Computed values

Compound  Space group  Case  Functional  Remark  Result
H-saturated Si(100)-2×1 (two H per dimer, one on each Si)  -  reaction Si-H* + P(NMe2)3 → Si-P(NMe2)2* + HNMe2 (ligand exchange on a hydrogen-ended surface), 1.18 nm² surface cell  r2SCAN+rVV10  not checked against measurements  transition-state energy above the adsorbed reactants 1.12 eV; energy of the transition state with respect to the infinitely separated reactants 0.61 eV; overall barrier for reaction and desorption, taken as the largest uphill energy difference from any earlier to any later state 1.12 eV
CH3(ads) on CO-precovered Mo(110) with a CO areal density of 12.5 × 10^14 cm⁻²  -  1.12 nm² surface supercell  rev-vdW-DF2  -  adsorbate net charge from Bader charge analysis -0.36 e; work function change upon adsorption, ΔΦ 0.20 eV; upper end of the adsorbate's harmonic vibrational spectrum 3015 cm-1
phosphorus occupying one sulfur site in a single layer of 2H-MoS2 in vacuum with both in-plane lattice constants expanded by 4%  -  -  DFT-HSE06  not checked against measurements  formation energy when neutral (from black P and α-S) 1.78 eV
H at the Σ5 (310)[001] symmetric tilt grain boundary in fcc Al  -  substituting for Al 0.3 Å from the boundary plane, one solute atom per 1.01 nm²  DFT-r2SCAN  this method missed its lab check; the solute relaxes over 1 Å off that site  segregation energy relative to an interstitial site in bulk Al (negative = favorable segregation) -0.01 eV
pristine β-Ga2O3(010)  -  gain peak (mostly the antisymmetric deformation of CH3 bonded to N) in the infrared difference spectrum (after less before, reacting groups only, field normal to the surface, 20 cm-1 line width) of the step SiMe3(NMe2) → SiMe3* + NMe2*, 1.4 nm² supercell  r2SCAN+rVV10  such values missed their lab check in r2SCAN+rVV10; the product may have lower forms  harmonic frequency 1504 cm-1
single Ru adatom at an A step (with a square microfacet), with W in every third site of its edge, of Ru(0001)  -  -  transition-state theory on RPBE with PBEsol's prefactor  the same calculation in r2SCAN+rVV10 missed its lab check on barriers; the added element's arrangement is assumed  step-edge diffusion hop rate per path along the lower side of the step at 25 °C 5.9e-09 s⁻¹; step-edge diffusion hop rate per path along the lower side of the step at 100 °C 9.7e-05 s⁻¹; step-edge diffusion hop rate per path along the lower side of the step at 250 °C 6.2 s⁻¹; step-edge diffusion hop rate per path along the lower side of the step at 400 °C 2900 s⁻¹
4H-silicon carbide  -  vacancy-arsenic pair (V_Si–As_Si), ground-state structure at each charge state q  DFT-HSE06  its two charges lie on unlike sites or axes; not checked against measurements  ε(-2/-3) − E_VBM at ΔV/V = -1.5% (hydrostatic) 2.851 eV; ε(-2/-3) − E_VBM at ΔV/V = +1.5% (hydrostatic) 2.793 eV; (-2/-3) charge transition level above the VBM at -2% biaxial strain in the (001) plane 2.890 eV; (-2/-3) charge transition level above the VBM at +2% biaxial strain in the (001) plane 2.591 eV; (-2/-3) charge transition level above the VBM at -1% strain under uniaxial stress along [100], most favorable defect orientation 2.802 eV; (-2/-3) charge transition level above the VBM at +1% strain under uniaxial stress along [100], most favorable defect orientation 2.780 eV
substitutional gallium on an tungsten site in a-W64B20N16  -  mean value over the sites sampled  RPBE on r2SCAN geometries  not checked against measurements; a learned potential made the glass; only 2 sites gave a value; sites were chosen for an easy hop of the host's atom  binding energy to a neighboring W vacancy (positive = attractive) 0.37 eV; vacancy exchange barrier with a neighboring W vacancy 0.19 eV; ΔQ relative to W self-diffusion (ΔEm − Eb, vacancy mechanism, Eb > 0 for attraction) -0.89 eV
magnesium oxide  -  migration of the Li_Mg–V_Mg pair, path: the lowest for long-range travel, charge -3  DFT-HSE06  the pair may not be bound; a rival form or path lies close; not checked against measurements  volume of migration, defined as +∂Em/∂p 5.7 Å^3; biaxial strain sensitivity of the activation energy for migration, (001) plane, tension positive, signed minimum over orientations -93 meV/%; rate of change of the diffusion barrier with equibiaxial tensile strain in the (001) plane, highest value over orientations -74 meV/%; minimum strain derivative of the migration barrier over orientations, uniaxial stress along [110] (tensile strain positive) -113 meV/%; maximum strain derivative of the migration barrier over orientations, uniaxial stress along [110] (tensile strain positive) 24 meV/%
C interstitial near the SiO2/4H-SiC(11-20) interface  -  in a-SiO2, 0.7 Å from interface 2, nearest neighbours 1 C + 1 O (q = +2) and 1 O + 2 Si (q = -2)  DFT-HSE06  one site in one model; includes a wider rearrangement of the stack; this method missed its lab check; includes rebonding  ΔQ between the relaxed geometries of charge states +2 and 0 6.7 amu^½ Å
polar orthorhombic (Pca21) Hf0.5Zr0.5O2 with Ba on 3.12% of the cation sites and compensating vacancies on 1.56% of the O sites  -  clamped to the polar phase's (111) plane at +2% biaxial strain, in its own lowest orientation, one quasi-random Zr16Hf15BaO63 cell  r2SCAN+rVV10  -  average effective coordination number of Ba 7.0; average bond length lav of Ba 2.611 Å; average effective coordination number of Hf 6.6; average bond length lav of Hf 2.138 Å; average effective coordination number of Zr 6.5; average bond length lav of Zr 2.150 Å
Re adatom on free-standing h-BN monolayer containing a four-atom nanopore (one N and its three nearest neighbours) with one H attached to each of its 6 rim atoms  -  transition state for permeation through the layer  r2SCAN+rVV10  -  distance from the sheet's mid-plane 1.27 Å; Bader charge of Re 0.17 e; Re magnetic moment (Hirshfeld) 2.75 μB; total spin moment of the cell 3 μB; minimum Re–N separation 2.10 Å; minimum Re–B separation 2.23 Å
F out-diffusion at the Cu(100) surface  -  1.7 F atoms/nm² coverage, out of the favoured site 2.15 to 4.3 Å below the surface into the favoured surface site  RPBE + harmonic transition-state theory on rescaled rev-vdW-DF2 geometries and vibrations  not checked against measurements; a lower route may have been missed; the saddle leads to a state with a displaced host atom  log₁₀(k/s⁻¹) at 200 °C 12.7; log₁₀(k/s⁻¹) at 300 °C 12.8; log₁₀(k/s⁻¹) at 400 °C 12.8
alpha-quartz silica  No. 154  sulfur-nitrogen pair (S_O–N_O), ground-state structure at each charge state q  DFT-HSE06  the supercell may bias an open shell's anisotropy; not checked against measurements  biaxial strain coefficient of the formation energy, (001) plane, tensile strain positive, charge state q = 0 -89 meV/%; strain sensitivity of the defect formation energy under [100] uniaxial tensile stress, signed minimum over orientations (q = 0) -56 meV/%; strain sensitivity of the defect formation energy under [100] uniaxial tensile stress, signed maximum over orientations (q = 0) -33 meV/%
conversion of adsorbed 1,5-cyclooctadiene into cyclo[CH2CH2CHCHCH2CHCHCH]* and H* on Rh(100)  -  cod: 1,5-cyclooctadiene  RPBE//rev-vdW-DF2  not checked against measurements  reaction energy at infinite separation of the adsorbed species -0.41 eV
bixbyite dysprosia  -  dysprosium-site beryllium, Wyckoff 8a site with 6 O neighbours, mean distance 2.28 Å, chemical potentials set to the elemental phases  rev-vdW-DF2 with HSE06 band edges  the guest's 4f shell is frozen; not checked against measurements  ΔHf (EF = E_VBM + Eg/2) 5.05 eV; favored charge state for the Fermi level at the gap center -1 e
hydroxylated α-Al2O3(0001), with 15.3 bridging OH per nm²  -  band of the Hf-O stretch of O bonded to two Al and Hf (mixed with the Al-O stretch of O bonded to two Al and Hf; one mode per cell) at the reacting site after the step O-H* + HfI4 → O-HfI3* + HI, 1.4 nm² cell  rev-vdW-DF2  not checked against measurements; the product may have lower forms  IIR per cell (E ⊥ surface) 120 km/mol
non-crystalline In–Ga–Zn oxide with [In]:[Ga]:[Zn] = 2:3:1  -  O atom (bonded to 1 In and 2 Ga; 2.99 Å from the defect) at interstitial H (charge -1; as H on metal; nearest metals In at 1.9 Å, In at 1.9 Å, In at 2.8 Å, Ga at 3.0 Å and Ga at 3.1 Å)  DFT-r2SCAN  such values missed their lab check; a learned potential made the glass; usually not the lowest form at this charge; includes a lasting rearrangement of the glass  NQCC C_Q for ¹⁷O 4.74 MHz; electric field gradient asymmetry parameter 0.53
isolated sodium adatom supported on monolayer hexagonal BN  -  -  r2SCAN+rVV10  -  nearest-neighbor N distance at the lowest-energy site 3.83 Å; vertical adatom height in the most favourable adsorption site, referenced to the clean surface's outermost atom 3.54 Å; Bader partial charge at the energetically preferred site 0.11 e; adatom spin moment magnitude (Hirshfeld) at the preferred adsorption site 0.82 μB
aqueous conversion of [Fe(NO3)(OH)(H2O)4] (octahedral, quintet, ligand bound by 1 O) to [Fe(NO3)(OH)(H2O)3] (octahedral, quintet, ligand bound by 2 O)  -  balanced by liquid water; ligand, in any protonation state: nitrate  ωB97M-V/SMD//B3LYP-D4 with 12 explicit outer waters and a learned potential's vibrations  not checked against measurements; unsure by about 10 kJ/mol  standard Gibbs energy difference (products − reactants) at 25 °C 4.0 kJ mol⁻¹
indium gallium zinc oxide  No. 160  arsenic interstitial, ordered cell, q = +3, no phonon-electron scattering, n_def = 1e20 cm⁻³, isotropic average  r2SCAN + T-matrix and Boltzmann transport  this method missed its lab check on dopants that give free carriers; the defect's scattering is probably a little low; the real, disordered material conducts heat much less well; rough, as an atom is too loosely held to be harmonic  lattice thermal conductivity (T = 300 K, boundary mean free path Λb = 20 nm) 4.12 W/mK; lattice thermal conductivity (T = 300 K, boundary mean free path Λb = 100 nm) 6.10 W/mK; lattice thermal conductivity (T = 300 K, boundary mean free path Λb = 1000 nm) 8.69 W/mK
the aqueous equilibrium [Rh(NH3)(H2O)5]³⁺ + NH3 ⇌ [Rh(NH3)2(H2O)4]³⁺ + H2O  -  -  r2SCAN-D4/SMD//B3LYP-D4 with no outer waters  the same calculation in ωB97M-V/SMD missed its lab check; the method's mean absolute error on like measurements is 10.1 log units  log10 K_assoc at T = 25 °C 14.8
a-Zn2SiO4  -  reaction Zn-O + NH3 → Zn-NH2 + H-O of one molecule with one Zn-O bond, at one 3.35 Å bond picked for a low transition state, with the attacked Zn bonded to 3 O, and the leaving O to 1 Si and 2 Zn at angles of 65°, 113° and 139° to the bond, before the molecule comes  r2SCAN+rVV10  a learned potential made the glass  Bader effective charge of the Zn being attacked 1.32 e; Bader charge on the leaving O atom -1.47 e
amorphous Si2N2O  -  reaction Si-O + H2S → Si-SH + H-O of one molecule with one Si-O bond, at one 1.63 Å bond picked for a low transition state, with the attacked Si bonded to 3 O and 1 N, and the leaving O to 2 Si at an angle of 122° to the bond, before the molecule comes  r2SCAN+rVV10  a learned potential made the glass  Bader effective charge of the Si being attacked 3.19 e; Bader charge on the leaving O atom -1.63 e
gas-phase reaction Rh(C2H4)2Cp + CH3CH2OH = Rh(CH3CH2O)(C2H4)2 + CpH  -  -  transition-state theory with Eckart tunneling on ωB97M-V//ωB97X-D3(BJ)  this method missed its lab check on rates  log₁₀ of the second-order rate constant (cm³ molecule⁻¹ s⁻¹) in the infinite-pressure limit at 100 °C -34.3; log₁₀ of the second-order rate constant (cm³ molecule⁻¹ s⁻¹) in the infinite-pressure limit at 200 °C -30.4; log₁₀ of the second-order rate constant (cm³ molecule⁻¹ s⁻¹) in the infinite-pressure limit at 300 °C -27.8; log₁₀ of the second-order rate constant (cm³ molecule⁻¹ s⁻¹) in the infinite-pressure limit at 400 °C -25.9
non-crystalline In–Ga–Zn oxide with [In]:[Ga]:[Zn] = 1:2:1  -  Zn atom (bonded to 5 O; to 4 O without the defect; 3.47 Å from the defect) at an O vacancy holding one H (charge +1; as H on metal; the missing O was bonded to 2 Ga and 1 Zn; nearest metals Ga at 1.6 Å, Zn at 2.6 Å, Ga at 2.7 Å, Ga at 2.9 Å and Ga at 3.1 Å)  HSE06 on r2SCAN geometries  such values missed their lab check; a learned potential made the glass  ⁶⁷Zn quadrupolar coupling constant C_Q -41.4 MHz
m-zirconium dioxide  -  tantalum-lanthanum pair (Ta_Zr–La_Zr), charge -1, spin 1/2, about C1 symmetry, nucleus: Zr with 7 O at 2.05 to 2.27 Å, 3.41 Å from the atom with the most spin  DFT-HSE06  -  Voronoi atomic spin population ρ 0.012 electrons; net s-electron spin within the atom's projector augmented-wave sphere 0.003 electrons; atomic d spin population ρd (PAW sphere) 0.009 electrons
clean c-TaN(100) with a distorted structure  -  N atom (bonded to 2 C and Zr, and to Ta of the surface; N-C 1.47 to 1.48 Å, N-Zr 2.18 Å, N-surface Ta 2.34 Å) of intact adsorbed Zr(NEtMe)4, surface coverage 0.65 nm⁻²  r2SCAN on r2SCAN+rVV10 geometries  the thin slab distorts; the surface is metastable, as it has a lower form  net Bader charge of the nitrogen atom in the ground state -1.29 e
Hf/GaS monolayer with one upper-face S monovacancy (one Hf atom, no substrate)  -  -  r2SCAN+rVV10  not checked against measurements; assumes that the spin changes freely; leaving the opening costs more; a lower state that displaces an atom of the sheet isn't counted  penetration barrier through the sheet from the most stable site 2.78 eV
ruthenium aluminide  No. 221  iodine interstitial, most stable configuration, I on the site of a displaced Al atom, 8 Ru and 5 Al neighboring I, host Al left off lattice positions  DFT-r2SCAN  rough, from a coarse k-mesh  trace of the relaxation volume tensor 30.0 Å^3
dimer-reconstructed Si0.5Ge0.5(100) bearing OH on Si and H on Ge in all dimers, in an alternating left-right pattern along the row  -  surface Si atom (bonded to 2 Si and Ge, and to O of the adsorbate; 2.8 Å below the adsorbate-free surface's top heavy atom) beside reacted RuO4 (split into O2Ru (on Ge and Si), O (on Si) and O (on Ge and Si)), surface coverage 0.82 nm⁻²  PBEsol ΔSCF on r2SCAN+rVV10 geometries  its lab check passed, but had no case like this; one random arrangement of the alloy; other products may be lower  EB(Si 2p3/2) (adsorbate-free surface E_vac = 0, calibrated to one experimental line) 104.74 eV; Si 2p3/2 BE shift from the substrate signal 0.97 eV
Ge dangling bond backed by Si_2Ge, with added F, in the interface region of SiO2 on a strain-relaxed Si0.5Ge0.5(001) substrate  -  d_int = 1.4 Å (in Si0.5Ge0.5, from interface #1)  DFT-HSE06  one site in one model; shallow levels aren't counted; a lower structure may be missing  equilibrium defect charge state across the full band gap of Si0.5Ge0.5 0.00 e